Computed values

Mn3O2S (space group C2221) | DFT (PBE) | enthalpy of formation -1.12 eV/atom
Cu1 Y1 (space group Pm-3m, no. 221), element: H | r2SCAN meta-GGA | average H binding energy at interstitial sites 0.53 eV/atom | relative volume change on filling with hydrogen 2.2 % | hydrogen atoms accommodated per host formula unit 1 | decomposition energy after filling with hydrogen (negative if stable) 196 meV per atom | volume increase per H atom 0.9 Å^3